DFT results

The Li_i-Sn_Hf complex in monoclinic hafnium(IV) oxide (μ_tot(q = +1) = 0 μB, μ_tot(q = 0) = 1 μB) was studied in DFT (r2SCAN) (remark: one charge is never the lowest (negative U); such values missed their lab check), where its structural relaxation energy of the q = +1 state from the atomic positions of the q = 0 state equals 1.27 eV, its mean number of phonons emitted (Huang–Rhys factor) on relaxing in charge state +1 from the charge 0 geometry equals 25, its ħΩ (charge +1, +1/0 configuration coordinate) equals 46 meV and its ħΩ (charge 0, +1/0 configuration coordinate) equals 39 meV.
Within DFT (r2SCAN), the Hg_Ti defect in rutile titanium(IV) oxide [P4_2/mnm, No. 136] (μ_tot(q = +2) = 0 μB, μ_tot(q = +1) = 1 μB) (remark: one charge is never the lowest (negative U); depends on the cell's size; such values missed their lab check) is found to have a structural relaxation energy of the q = +2 state from the atomic positions of the q = +1 state of 0.69 eV, a mean number of phonons emitted (Huang–Rhys factor) on relaxing in charge state +2 from the charge +1 geometry of 12, a ħΩ (charge +2, +2/+1 configuration coordinate) of 45 meV, a structural relaxation energy of the q = +1 state from the atomic positions of the q = +2 state of 0.86 eV, a mean number of phonons emitted (Huang–Rhys factor) on relaxing in charge state +1 from the charge +2 geometry of 16 and a ħΩ (charge +1, +2/+1 configuration coordinate) of 47 meV.
Hf on Al's site next to interstitial H in α-Al2O3 [R-3c] (net spin 0 μB at charge 0 and 1 μB at charge -1) was studied in DD-r2SCAN (remark: such values missed their lab check), where its structural relaxation energy of the q = 0 state from the atomic positions of the q = -1 state equals 1.18 eV, its mean number of phonons emitted (Huang–Rhys factor) on relaxing in charge state 0 from the charge -1 geometry equals 14, its ħΩ (charge 0, 0/-1 configuration coordinate) equals 74 meV, its structural relaxation energy of the q = -1 state from the atomic positions of the q = 0 state equals 1.16 eV, its mean number of phonons emitted (Huang–Rhys factor) on relaxing in charge state -1 from the charge 0 geometry equals 14 and its ħΩ (charge -1, 0/-1 configuration coordinate) equals 73 meV.
Within DFT (r2SCAN), Se on N's site in wurtzite AlN [P63mc] (net spin 0 μB at charge +1 and 1 μB at charge 0) (remark: such values missed their lab check) is found to have a structural relaxation energy of the q = +1 state from the atomic positions of the q = 0 state of 1.36 eV, a mean number of phonons emitted (Huang–Rhys factor) on relaxing in charge state +1 from the charge 0 geometry of 26, a ħΩ (charge +1, +1/0 configuration coordinate) of 48 meV, a ħΩ (charge 0, +1/0 configuration coordinate) of 49 meV and an emission bandwidth at 0 K for hole capture by a center of charge 0 of 0.66 eV.
Within hybrid DFT (HSE06), the V_C-O_C complex in 4H-carborundum (at the h site of C and the k site of C, spin moment 1 μB in charge state +3 and 0 μB in charge state +2) (remark: one charge is never the lowest (negative U); the pair isn't bound at some charges; such values missed their lab check) is found to have a structural relaxation energy of the q = +3 state from the atomic positions of the q = +2 state of 0.54 eV, a mean number of phonons emitted (Huang–Rhys factor) on relaxing in charge state +3 from the charge +2 geometry of 11, a ħΩ (charge +3, +3/+2 configuration coordinate) of 43 meV, a structural relaxation energy of the q = +2 state from the atomic positions of the q = +3 state of 0.58 eV, a mean number of phonons emitted (Huang–Rhys factor) on relaxing in charge state +2 from the charge +3 geometry of 11 and a ħΩ (charge +2, +3/+2 configuration coordinate) of 50 meV.
Within hybrid DFT (HSE06), the Sb_Zn defect in wurtzite zinc monoxide [P6_3mc, No. 186] (spin magnetic moments of 0 and 1 μB in charge states +3 and +2, respectively, metastable in charge state +2) (remark: one charge is never the lowest (negative U); such values missed their lab check) is found to have a structural relaxation energy of the q = +3 state from the atomic positions of the q = +2 state of 1.00 eV, a mean number of phonons emitted (Huang–Rhys factor) on relaxing in charge state +3 from the charge +2 geometry of 18, a ħΩ (charge +3, +3/+2 configuration coordinate) of 52 meV, a ħΩ (charge +2, +3/+2 configuration coordinate) of 37 meV and an emission bandwidth at 0 K for hole capture by a center of charge +2 of 0.56 eV.
Tc on Ga's site in zinc-blende GaAs [F-43m] (net spin 1 μB at charge +1 and 0 μB at charge 0) was studied in hybrid DFT (HSE06) (remark: such values missed their lab check), where its structural relaxation energy of the q = +1 state from the atomic positions of the q = 0 state equals 0.07 eV, its mean number of phonons emitted (Huang–Rhys factor) on relaxing in charge state +1 from the charge 0 geometry equals 3.2, its ħΩ (charge +1, +1/0 configuration coordinate) equals 21 meV, its structural relaxation energy of the q = 0 state from the atomic positions of the q = +1 state equals 0.07 eV, its mean number of phonons emitted (Huang–Rhys factor) on relaxing in charge state 0 from the charge +1 geometry equals 3.2 and its ħΩ (charge 0, +1/0 configuration coordinate) equals 21 meV.
Within DFT (r2SCAN), the V_In-Zn_In complex in bixbyite diindium trioxide (In sites: CN = 6 to O, d_avg = 2.18 Å, and CN = 6 to O, d_avg = 2.19 Å, M = 2 μB (q = 0), 1 μB (q = -1)) (remark: from an extrapolated curve; such values missed their lab check) is found to have a structural relaxation energy of the q = -1 state from the atomic positions of the q = 0 state of 1.58 eV.
Within DD-r2SCAN, a vanadium substitutional on Hf in hafnon (hafnium(IV) silicate) (μ_tot(q = -1) = 2 μB, μ_tot(q = -2) = 3 μB) (remark: such values missed their lab check) is found to have a structural relaxation energy of the q = -1 state from the atomic positions of the q = -2 state of 1.22 eV, a mean number of phonons emitted (Huang–Rhys factor) on relaxing in charge state -1 from the charge -2 geometry of 26, a ħΩ (charge -1, -1/-2 configuration coordinate) of 40 meV, a structural relaxation energy of the q = -2 state from the atomic positions of the q = -1 state of 1.38 eV, a mean number of phonons emitted (Huang–Rhys factor) on relaxing in charge state -2 from the charge -1 geometry of 32 and a ħΩ (charge -2, -1/-2 configuration coordinate) of 37 meV.
Within DFT (r2SCAN), the V_Si-B_Si complex in zinc-blende Si0.5Ge0.5 (ordered compound, not a random alloy, M_tot(q = -2) = 1 μB, M_tot(q = -3) = 0 μB) (remark: the spin is unsure; the same atoms are lower as another defect; the pair isn't bound at some charges; one charge would lose its carrier to a band; such values missed their lab check) is found to have a structural relaxation energy of the q = -2 state from the atomic positions of the q = -3 state of 0.10 eV, a mean number of phonons emitted (Huang–Rhys factor) on relaxing in charge state -2 from the charge -3 geometry of 8.7, a ħΩ (charge -2, -2/-3 configuration coordinate) of 11 meV, a structural relaxation energy of the q = -3 state from the atomic positions of the q = -2 state of 0.12 eV, a mean number of phonons emitted (Huang–Rhys factor) on relaxing in charge state -3 from the charge -2 geometry of 11 and a ħΩ (charge -3, -2/-3 configuration coordinate) of 11 meV.
Cd on Ge's site in rutile GeO2 [P42/mnm] (net spin 2 μB at charge 0 and 1 μB at charge -1) was studied in HISS (remark: such values missed their lab check), where its structural relaxation energy of the q = 0 state from the atomic positions of the q = -1 state equals 0.75 eV, its mean number of phonons emitted (Huang–Rhys factor) on relaxing in charge state 0 from the charge -1 geometry equals 10, its ħΩ (charge 0, 0/-1 configuration coordinate) equals 62 meV, its structural relaxation energy of the q = -1 state from the atomic positions of the q = 0 state equals 0.80 eV, its mean number of phonons emitted (Huang–Rhys factor) on relaxing in charge state -1 from the charge 0 geometry equals 11 and its ħΩ (charge -1, 0/-1 configuration coordinate) equals 66 meV.
The Sn_Ga-S_N complex in wurtzite gallium mononitride (spin magnetic moments of 0 and 1 μB in charge states +2 and +1, respectively, metastable in charge state +2) was studied in hybrid DFT (HSE06) (remark: the pair isn't bound at some charges; from an extrapolated curve; such values missed their lab check), where its structural relaxation energy of the q = +1 state from the atomic positions of the q = +2 state equals 0.67 eV and its mean number of phonons emitted (Huang–Rhys factor) on relaxing in charge state +1 from the charge +2 geometry equals 24.
The Pt_i defect in cubic boron monoarsenide was studied in r2SCAN with HSE06 band edges (remark: a lower state may be missing; unreliable, as a larger cell changes the relaxation energy greatly), where its lattice relaxation energy for electron capture by the +1 charge state equals 0.30 eV and its average phonon energy ⟨ħω⟩ for electron trapping at a defect of charge +1 equals 33 meV.
Within DFT (r2SCAN), Tc on Ge's site in diamond-cubic Ge [Fd-3m] (net spin 1 μB at charge 0 and 0 μB at charge -1) (remark: one charge would lose its carrier to a band; such values missed their lab check) is found to have a structural relaxation energy of the q = 0 state from the atomic positions of the q = -1 state of 0.05 eV, a mean number of phonons emitted (Huang–Rhys factor) on relaxing in charge state 0 from the charge -1 geometry of 2.3, a ħΩ (charge 0, 0/-1 configuration coordinate) of 20 meV, a structural relaxation energy of the q = -1 state from the atomic positions of the q = 0 state of 0.05 eV, a mean number of phonons emitted (Huang–Rhys factor) on relaxing in charge state -1 from the charge 0 geometry of 2.4 and a ħΩ (charge -1, 0/-1 configuration coordinate) of 21 meV.
Within DFT (r2SCAN), the C_La defect in A-type lanthanum sesquioxide (spin magnetic moments of 1 and 0 μB in charge states 0 and -1, respectively, metastable in charge state 0) (remark: it has rearranged away from the named sites; one charge is never the lowest (negative U); such values missed their lab check) is found to have a structural relaxation energy of the q = 0 state from the atomic positions of the q = -1 state of 1.64 eV and a structural relaxation energy of the q = -1 state from the atomic positions of the q = 0 state of 1.80 eV.
Within HISS, a vacancy of O next to a vacancy of O in α-quartz SiO2 [P3221] (net spin 1 μB at charge +1 and 0 μB at charge 0, in a metastable form at charge 0) (remark: one charge is never the lowest (negative U); such values missed their lab check) is found to have a structural relaxation energy of the q = +1 state from the atomic positions of the q = 0 state of 1.35 eV, a mean number of phonons emitted (Huang–Rhys factor) on relaxing in charge state +1 from the charge 0 geometry of 30, a ħΩ (charge +1, +1/0 configuration coordinate) of 38 meV, a structural relaxation energy of the q = 0 state from the atomic positions of the q = +1 state of 1.37 eV, a mean number of phonons emitted (Huang–Rhys factor) on relaxing in charge state 0 from the charge +1 geometry of 27 and a ħΩ (charge 0, +1/0 configuration coordinate) of 43 meV.
Within hybrid DFT (HSE06), Si on Ga's site next to a vacancy of Ga in InGaZnO4 [P2/m] (with its cations ordered, net spin 1 μB at charge +1 and 0 μB at charge 0) (remark: one charge is never the lowest (negative U); such values missed their lab check) is found to have a structural relaxation energy of the q = +1 state from the atomic positions of the q = 0 state of 1.37 eV, a mean number of phonons emitted (Huang–Rhys factor) on relaxing in charge state +1 from the charge 0 geometry of 47, a ħΩ (charge +1, +1/0 configuration coordinate) of 26 meV, a structural relaxation energy of the q = 0 state from the atomic positions of the q = +1 state of 1.57 eV, a mean number of phonons emitted (Huang–Rhys factor) on relaxing in charge state 0 from the charge +1 geometry of 54 and a ħΩ (charge 0, +1/0 configuration coordinate) of 26 meV.
The S_O defect in cassiterite (tin(IV) oxide) (μ_tot(q = +5) = 1 μB, μ_tot(q = +4) = 0 μB) was studied in DD-r2SCAN (remark: one charge is never the lowest (negative U); the same atoms are lower as another defect; it has rearranged away from the named sites; an unsure charge correction; such values missed their lab check), where its structural relaxation energy of the q = +5 state from the atomic positions of the q = +4 state equals 1.45 eV, its mean number of phonons emitted (Huang–Rhys factor) on relaxing in charge state +5 from the charge +4 geometry equals 71, its ħΩ (charge +5, +5/+4 configuration coordinate) equals 17 meV, its structural relaxation energy of the q = +4 state from the atomic positions of the q = +5 state equals 1.76 eV, its mean number of phonons emitted (Huang–Rhys factor) on relaxing in charge state +4 from the charge +5 geometry equals 79 and its ħΩ (charge +4, +5/+4 configuration coordinate) equals 20 meV.
Within DD-r2SCAN, the Hg_Ga defect in zinc-blende gallium monophosphide [F-43m, No. 216] (μ_tot(q = 0) = 1 μB, μ_tot(q = -1) = 0 μB) (remark: depends on the cell's size; such values missed their lab check) is found to have a structural relaxation energy of the q = 0 state from the atomic positions of the q = -1 state of 0.05 eV, a mean number of phonons emitted (Huang–Rhys factor) on relaxing in charge state 0 from the charge -1 geometry of 2.5, a ħΩ (charge 0, 0/-1 configuration coordinate) of 15 meV, a structural relaxation energy of the q = -1 state from the atomic positions of the q = 0 state of 0.07 eV, a mean number of phonons emitted (Huang–Rhys factor) on relaxing in charge state -1 from the charge 0 geometry of 2.9 and a ħΩ (charge -1, 0/-1 configuration coordinate) of 18 meV.
N on O's site in monoclinic ZrO2 [P21/c] (on the O site with 3 Zr neighbours at a mean 2.09 Å, net spin 0 μB at charge +1 and 1 μB at charge 0) was studied in hybrid DFT (HSE06) (remark: one charge is never the lowest (negative U); a lower electronic state was found; such values missed their lab check), where its structural relaxation energy of the q = +1 state from the atomic positions of the q = 0 state equals 2.43 eV.
Within DD-r2SCAN, the H_i-C_O complex in ordered Hf0.5Zr0.5O2 [Pc, No. 7] (O site, 1 Hf + 2 Zr neighbours at a mean 2.11 Å, net moment 0 μB at charge +1 and 1 μB at charge 0) (remark: a lower electronic state was found; one charge is never the lowest (negative U); such values missed their lab check) is found to have a structural relaxation energy of the q = +1 state from the atomic positions of the q = 0 state of 2.56 eV.
The H_i defect in 2H-moly disulfide [P6_3/mmc, No. 194] (μ_tot(q = 0) = 1 μB, μ_tot(q = -1) = 0 μB) was studied in hybrid DFT (HSE06) (remark: such values missed their lab check), where its structural relaxation energy of the q = 0 state from the atomic positions of the q = -1 state equals 0.10 eV, its mean number of phonons emitted (Huang–Rhys factor) on relaxing in charge state 0 from the charge -1 geometry equals 4.6, its ħΩ (charge 0, 0/-1 configuration coordinate) equals 21 meV, its structural relaxation energy of the q = -1 state from the atomic positions of the q = 0 state equals 0.13 eV, its mean number of phonons emitted (Huang–Rhys factor) on relaxing in charge state -1 from the charge 0 geometry equals 5.0 and its ħΩ (charge -1, 0/-1 configuration coordinate) equals 27 meV.
F on O's site next to a vacancy of Ga in β-Ga2O3 [C2/m] (on the Ga site with 4 O neighbours at a mean 1.84 Å and the O site with 3 Ga neighbours at a mean 1.91 Å, net spin 1 μB at charge -1 and 0 μB at charge -2, in a metastable form at charge -1) was studied in DD-r2SCAN (remark: such values missed their lab check), where its structural relaxation energy of the q = -1 state from the atomic positions of the q = -2 state equals 1.35 eV, its mean number of phonons emitted (Huang–Rhys factor) on relaxing in charge state -1 from the charge -2 geometry equals 32, its ħΩ (charge -1, -1/-2 configuration coordinate) equals 37 meV, its structural relaxation energy of the q = -2 state from the atomic positions of the q = -1 state equals 1.46 eV, its mean number of phonons emitted (Huang–Rhys factor) on relaxing in charge state -2 from the charge -1 geometry equals 32 and its ħΩ (charge -2, -1/-2 configuration coordinate) equals 41 meV.
Within hybrid DFT (HSE06), the Pt_Si-C_Si complex in diamond cubic elemental silicon [Fd-3m, No. 227] (μ_tot(q = 0) = 0 μB, μ_tot(q = -1) = 1 μB) (remark: such values missed their lab check) is found to have a structural relaxation energy of the q = 0 state from the atomic positions of the q = -1 state of 0.11 eV, a mean number of phonons emitted (Huang–Rhys factor) on relaxing in charge state 0 from the charge -1 geometry of 5.1, a ħΩ (charge 0, 0/-1 configuration coordinate) of 22 meV, a structural relaxation energy of the q = -1 state from the atomic positions of the q = 0 state of 0.11 eV, a mean number of phonons emitted (Huang–Rhys factor) on relaxing in charge state -1 from the charge 0 geometry of 5.0 and a ħΩ (charge -1, 0/-1 configuration coordinate) of 21 meV.